crystal & case & functional & remark & result \\
\hline
bixbyite indium(III) oxide & V_O–Hf_In center, at the In site with 6 O neighbors (average distance 2.19 Å), spin moment 1 μB in the +2 charge state and 0 μB in the +1 charge state & HISS & the pair isn't bound at some charges & offset ΔQ of the potential energy curve minima for charge states +2 and +1 3.89 amu^½ Å; max. atomic displacement, +2/+1 0.25 angstrom \\
C(CCH3)CHCHCHCH ring adsorbed on Co/Si-terminated CoSi2(110) & - & rev-vdW-DF2 & this method missed its lab check; the surface itself rearranges & formation energy with CH4(g) and H2(g) as reference states 6.36 eV \\